[r²SCAN] indium zinc oxide (amorphous, 1 In per 5 Zn), O atom (bonded to 2 In and 2 Zn; 3.27 Å from the defect) at an O vacancy (charge 0; the missing O was bonded to 2 In and 2 Zn; nearest metals In at 1.5 Å, Zn at 2.0 Å, In at 2.5 Å, Zn at 2.5 Å and Zn at 3.3 Å) (remark: such values missed their lab check; a learned potential made the glass; includes a lasting rearrangement of the glass): quadrupole coupling C_Q of ¹⁷O = 3.31 MHz, field-gradient asymmetry η = 0.54
[LAK on r2SCAN geometries] indium zinc oxide (amorphous, 2 In per 1 Zn), O atom (bonded to 4 In at 2.07 to 2.33 Å), pristine structure from quench run 6 (remark: such values missed their lab check; a learned potential made the glass): quadrupole coupling C_Q of ¹⁷O = -2.45 MHz
[LAK on r2SCAN geometries] gallium zinc oxide (amorphous, 1 Ga per 5 Zn), O atom (bonded to 1 Ga and 2 Zn; 3.12 Å from the defect) at an O vacancy (charge +2; the missing O was bonded to 1 Ga and 3 Zn; nearest metals Ga at 2.0 Å, Zn at 2.1 Å, Zn at 2.6 Å, Zn at 2.7 Å and Ga at 3.2 Å) (remark: such values missed their lab check; a learned potential made the glass; the sign means little, as η is near 1): quadrupole coupling C_Q of ¹⁷O = 2.51 MHz
[r²SCAN] a-InGaZnO (In:Ga:Zn = 2:1:3), O atom (bonded to 1 In and 2 Zn; to 1 In and 3 Zn without the defect; 3.09 Å from the defect) at an O vacancy (charge +2; the missing O was bonded to 2 In and 2 Zn; nearest metals In at 2.3 Å, In at 2.6 Å, Zn at 2.7 Å, Zn at 3.0 Å and Zn at 3.1 Å) (remark: such values missed their lab check; a learned potential made the glass): quadrupole coupling C_Q of ¹⁷O = 5.13 MHz, field-gradient asymmetry η = 0.72
[LAK on r2SCAN geometries] indium zinc oxide (amorphous, 1 In per 2 Zn), O atom (bonded to 3 In; 3.70 Å from the defect) at an O vacancy (charge 0; the missing O was bonded to 2 In and 2 Zn; nearest metals In at 1.8 Å, Zn at 1.8 Å, Zn at 2.5 Å, In at 2.7 Å and Zn at 3.1 Å) (remark: such values missed their lab check; a learned potential made the glass): quadrupole coupling C_Q of ¹⁷O = 3.39 MHz
[HSE06 on r2SCAN geometries] amorphous Ga-Zn oxide (Ga:Zn = 5:1), O atom (bonded to 2 Ga and 1 Zn; 3.06 Å from the defect) at interstitial H (charge +1; as a hydroxyl; nearest metals Ga at 2.3 Å, Zn at 2.3 Å, Ga at 2.7 Å, Ga at 3.0 Å and Ga at 3.6 Å) (remark: such values missed their lab check; a learned potential made the glass): quadrupole coupling C_Q of ¹⁷O = 4.37 MHz
[HSE06 on r2SCAN geometries] amorphous In-Ga oxide (In:Ga = 1:5), O atom (bonded to 3 Ga; to 2 Ga without the defect; 3.37 Å from the defect) at an O vacancy (charge +2; the missing O was bonded to 3 Ga; nearest metals Ga at 1.6 Å, Ga at 2.0 Å, Ga at 2.1 Å, In at 2.9 Å and Ga at 3.6 Å) (remark: such values missed their lab check; a learned potential made the glass): quadrupole coupling C_Q of ¹⁷O = 5.00 MHz
[r²SCAN] gallium zinc oxide (amorphous, 1 Ga per 2 Zn), O atom (bonded to 3 Zn; 3.06 Å from the defect) at an O vacancy holding one H (charge -1; as H on metal; the missing O was bonded to 1 Ga and 3 Zn; nearest metals Zn at 1.3 Å, Ga at 1.7 Å, Zn at 2.0 Å, Zn at 2.1 Å and Zn at 3.2 Å) (remark: such values missed their lab check; a learned potential made the glass; it may ionize in a larger cell; metals trap two of the electrons, and in HSE06 such forms are almost never as stable as charge +1): quadrupole coupling C_Q of ¹⁷O = 3.37 MHz, field-gradient asymmetry η = 0.43
[r²SCAN] indium zinc oxide (amorphous, 5 In per 1 Zn), O atom (bonded to 3 In and 1 Zn; to 4 In without the defect; 2.80 Å from the defect) at an O vacancy holding one H (charge +1; as H on metal; the missing O was bonded to 1 In and 2 Zn; nearest metals Zn at 1.8 Å, Zn at 1.9 Å, In at 2.0 Å, In at 3.2 Å and In at 3.7 Å) (remark: such values missed their lab check; a learned potential made the glass): quadrupole coupling C_Q of ¹⁷O = -2.84 MHz, field-gradient asymmetry η = 0.86
[LAK on r2SCAN geometries] amorphous In-Ga-Zn oxide (In:Ga:Zn = 3:1:2), O atom (neighbours Ga at 1.87 Å (which has 4 O), In at 2.10 Å (5 O), In at 2.21 Å (6 O); 2.52 Å from the defect) at an O vacancy with one H 2.8 Å away (charge -1; as H on metal; the missing O was bonded to 2 In, 1 Ga and 1 Zn; the metals nearest to the vacant site are In at 1.5 Å, In at 2.1 Å, Zn at 2.2 Å, Ga at 2.2 Å and Ga at 3.4 Å) (remark: such values missed their lab check; a learned potential made the glass; metals trap two of the electrons, and in HSE06 such forms are almost never as stable as charge +1): quadrupole coupling C_Q of ¹⁷O = 4.53 MHz, field-gradient asymmetry η = 0.53
[r2SCAN with semicore states] a-InGaZnO (In:Ga:Zn = 1:3:6), O atom (bonded to 1 In, 1 Ga and 2 Zn at 1.83 to 2.53 Å), pristine structure from quench run 5 (remark: such values missed their lab check; a learned potential made the glass): quadrupole coupling C_Q of ¹⁷O = 4.82 MHz
[LAK on r2SCAN geometries] a-InGaZnO (In:Ga:Zn = 1:4:1), O atom (bonded to 2 Ga and 1 Zn; 3.97 Å from the defect) at interstitial H (charge +1; as a hydroxyl; nearest metals Ga at 2.3 Å, Zn at 2.4 Å, Zn at 2.4 Å, Ga at 2.7 Å and Ga at 3.0 Å) (remark: such values missed their lab check; a learned potential made the glass; the sign means little, as η is near 1): quadrupole coupling C_Q of ¹⁷O = 3.26 MHz
[r2SCAN with semicore states] amorphous In-Ga oxide (In:Ga = 2:1), O atom (bonded to 4 In at 2.12 to 2.26 Å), defect-free, quenched sample 7 (remark: such values missed their lab check; a learned potential made the glass): quadrupole coupling C_Q of ¹⁷O = 4.70 MHz
[HSE06 on r2SCAN geometries] a-InGaZnO (In:Ga:Zn = 3:1:1), O atom (bonded to 1 In and 2 Ga; 3.94 Å from the defect) at interstitial H (charge +1; as a hydroxyl; nearest metals Zn at 2.2 Å, In at 2.4 Å, In at 2.6 Å, Ga at 2.6 Å and In at 2.9 Å) (remark: such values missed their lab check; a learned potential made the glass): quadrupole coupling C_Q of ¹⁷O = 5.87 MHz
[LAK on r2SCAN geometries] a-InGaZnO (In:Ga:Zn = 10:1:1), O atom (bonded to 2 In and 1 Zn; to 3 In and 1 Zn without the defect; 2.74 Å from the defect) at an O vacancy (charge 0; the missing O was bonded to 4 In; nearest metals In at 1.4 Å, In at 2.1 Å, In at 2.2 Å, In at 2.5 Å and In at 3.8 Å) (remark: such values missed their lab check; a learned potential made the glass; it may ionize in a larger cell): quadrupole coupling C_Q of ¹⁷O = -3.08 MHz
[r²SCAN] a-InGaZnO (In:Ga:Zn = 1:1:4), O atom (neighbours Zn at 1.99 Å (which has 4 O), Zn at 2.07 Å (3 O), In at 2.11 Å (5 O), In at 2.22 Å (6 O); 3.22 Å from the defect) at an O vacancy (charge 0; the missing O was bonded to 4 Zn; nearest metals Zn at 1.6 Å, Zn at 1.7 Å, Zn at 1.8 Å, Zn at 1.8 Å and Ga at 3.5 Å) (remark: such values missed their lab check; a learned potential made the glass; the sign means little, as η is near 1): quadrupole coupling C_Q of ¹⁷O = -1.59 MHz, field-gradient asymmetry η = 0.91
[LAK on r2SCAN geometries] amorphous Ga-Zn oxide (Ga:Zn = 2:1), O atom (bonded to 2 Ga and 1 Zn at 1.84 to 2.05 Å), defect-free, quenched sample 3 (remark: such values missed their lab check; a learned potential made the glass): quadrupole coupling C_Q of ¹⁷O = 5.97 MHz
[HSE06 on r2SCAN geometries] gallium zinc oxide (amorphous, 1 Ga per 1 Zn), O atom (bonded to 1 Ga and 2 Zn; 3.87 Å from the defect) at an O vacancy holding two H (charge +2; as one H on metal and a hydroxyl; the missing O was bonded to 1 Ga and 2 Zn; nearest metals Ga at 1.7 Å, Zn at 2.1 Å, Zn at 2.1 Å, Zn at 2.9 Å and Zn at 3.8 Å) (remark: such values missed their lab check; a learned potential made the glass): quadrupole coupling C_Q of ¹⁷O = 5.30 MHz
[HSE06 on r2SCAN geometries] amorphous In2O3, O atom (of a hydroxyl; neighbours In at 2.15 Å (which has 5 O), In at 2.17 Å (5 O); H at 0.974 Å; 0.97 Å from the defect) at interstitial H (charge -1; as a hydroxyl; nearest metals In at 2.6 Å, In at 2.7 Å, In at 2.9 Å, In at 3.2 Å and In at 3.2 Å) (remark: such values missed their lab check; a learned potential made the glass; metals trap two of the electrons, and in HSE06 such forms are almost never as stable as charge +1; includes a lasting rearrangement of the glass; the sign means little, as η is near 1): quadrupole coupling C_Q of ¹⁷O = 6.53 MHz, field-gradient asymmetry η = 0.76
[r²SCAN] amorphous InGaZnO4 generated with a cooling rate of 3 K/ps, O atom (bonded to 1 Ga and 2 Zn; 3.08 Å from the defect) at an O vacancy with one H 2.9 Å away (charge -1; as H on metal; the missing O was bonded to 3 In; the metals nearest to the vacant site are In at 1.9 Å, In at 1.9 Å, In at 2.0 Å, Zn at 2.9 Å and Ga at 3.5 Å) (remark: such values missed their lab check; a learned potential made the glass; metals trap two of the electrons, and in HSE06 such forms are almost never as stable as charge +1; includes a lasting rearrangement of the glass): quadrupole coupling C_Q of ¹⁷O = 5.04 MHz, field-gradient asymmetry η = 0.26
[r2SCAN with semicore states] indium gallium oxide (amorphous, 1 In per 1 Ga), O atom (bonded to 1 In and 2 Ga at 1.81 to 2.21 Å), pristine structure from quench run 8 (remark: such values missed their lab check; a learned potential made the glass): quadrupole coupling C_Q of ¹⁷O = 5.84 MHz
[r²SCAN] indium gallium oxide (amorphous, 3 In per 1 Ga), O atom (bonded to 3 In; 2.75 Å from the defect) at an O vacancy holding two H (charge +2; as one H on metal and a hydroxyl; the missing O was bonded to 4 In; nearest metals In at 2.2 Å, In at 2.2 Å, In at 2.2 Å, In at 2.7 Å and In at 3.8 Å) (remark: such values missed their lab check; a learned potential made the glass): quadrupole coupling C_Q of ¹⁷O = 3.18 MHz, field-gradient asymmetry η = 0.52
[r²SCAN] indium zinc oxide (amorphous, 1 In per 3 Zn), O atom (bonded to 4 Zn; 3.13 Å from the defect) at an O vacancy with one H 4.1 Å away (charge -1; as H on metal; the missing O was bonded to 1 In and 3 Zn; the metals nearest to the vacant site are In at 1.4 Å, Zn at 1.8 Å, Zn at 2.1 Å, Zn at 2.7 Å and Zn at 3.3 Å) (remark: such values missed their lab check; a learned potential made the glass; it may ionize in a larger cell; metals trap two of the electrons, and in HSE06 such forms are almost never as stable as charge +1): quadrupole coupling C_Q of ¹⁷O = -2.21 MHz, field-gradient asymmetry η = 0.18
[HSE06 on r2SCAN geometries] a-InGaZnO (In:Ga:Zn = 3:2:1), O atom (bonded to 3 Ga; 3.52 Å from the defect) at an O vacancy holding two H (charge +2; as one H on metal and a hydroxyl; the missing O was bonded to 1 In, 1 Ga and 1 Zn; nearest metals Zn at 1.9 Å, Ga at 1.9 Å, In at 2.3 Å, Ga at 3.3 Å and In at 3.7 Å) (remark: such values missed their lab check; a learned potential made the glass): quadrupole coupling C_Q of ¹⁷O = 5.98 MHz
[r2SCAN with semicore states] a-InGaZnO (In:Ga:Zn = 1:3:2), O atom (bonded to 1 Ga and 3 Zn at 1.89 to 2.13 Å), pristine structure from quench run 6 (remark: such values missed their lab check; a learned potential made the glass; the sign means little, as η is near 1): quadrupole coupling C_Q of ¹⁷O = -2.71 MHz
[LAK on r2SCAN geometries] Ga2O3 with an amorphous structure, O atom (bonded to 3 Ga; 3.13 Å from the defect) at an O vacancy holding two H (charge 0; as two H on metals; the missing O was bonded to 3 Ga; nearest metals Ga at 1.6 Å, Ga at 2.0 Å, Ga at 2.1 Å, Ga at 3.0 Å and Ga at 3.6 Å) (remark: such values missed their lab check; a learned potential made the glass): quadrupole coupling C_Q of ¹⁷O = 4.76 MHz
[LAK on r2SCAN geometries] a-InGaZnO (In:Ga:Zn = 2:1:1), O atom (bonded to 1 In, 2 Ga and 1 Zn; 2.93 Å from the defect) at an O vacancy with one H 2.1 Å away (charge -1; as H on metal; the missing O was bonded to 2 Ga and 1 Zn; the metals nearest to the vacant site are Ga at 1.6 Å, Zn at 1.9 Å, Ga at 1.9 Å, Ga at 2.7 Å and Zn at 3.4 Å) (remark: such values missed their lab check; a learned potential made the glass; it may ionize in a larger cell; metals trap two of the electrons, and in HSE06 such forms are almost never as stable as charge +1): quadrupole coupling C_Q of ¹⁷O = 1.87 MHz
[LAK on r2SCAN geometries] amorphous In-Zn oxide (In:Zn = 1:1), O atom (bonded to 2 In and 3 Zn at 1.91 to 2.43 Å), defect-free, quenched sample 5 (remark: such values missed their lab check; a learned potential made the glass; the sign means little, as η is near 1): quadrupole coupling C_Q of ¹⁷O = -1.56 MHz
[r²SCAN] a-InGaZnO (In:Ga:Zn = 1:1:2), O atom (bonded to 1 Ga and 2 Zn; 3.90 Å from the defect) at an O vacancy holding one H (charge -1; as H on metal; the missing O was bonded to 2 In and 2 Zn; nearest metals Zn at 1.7 Å, Zn at 2.0 Å, In at 2.1 Å, In at 2.1 Å and In at 3.1 Å) (remark: such values missed their lab check; a learned potential made the glass; it may ionize in a larger cell; metals trap two of the electrons, and in HSE06 such forms are almost never as stable as charge +1): quadrupole coupling C_Q of ¹⁷O = 4.54 MHz, field-gradient asymmetry η = 0.84
[r²SCAN] a-InGaZnO (In:Ga:Zn = 2:3:1), O atom (bonded to 2 In and 1 Ga; 3.74 Å from the defect) at an O vacancy (charge +2; the missing O was bonded to 4 In; nearest metals In at 2.0 Å, In at 2.3 Å, In at 2.3 Å, In at 2.4 Å and Ga at 3.8 Å) (remark: such values missed their lab check; a learned potential made the glass; includes a lasting rearrangement of the glass): quadrupole coupling C_Q of ¹⁷O = 6.04 MHz, field-gradient asymmetry η = 0.22
[LAK on r2SCAN geometries] a-InGaZnO (In:Ga:Zn = 5:1:6), O atom (bonded to 1 In, 1 Ga and 1 Zn; to 1 In, 1 Ga and 2 Zn without the defect; 3.40 Å from the defect) at interstitial H (charge -1; as a hydroxyl; nearest metals Zn at 2.2 Å, Zn at 2.4 Å, In at 2.5 Å, Zn at 2.7 Å and In at 2.7 Å) (remark: such values missed their lab check; a learned potential made the glass; it may ionize in a larger cell; metals trap two of the electrons, and in HSE06 such forms are almost never as stable as charge +1): quadrupole coupling C_Q of ¹⁷O = 4.92 MHz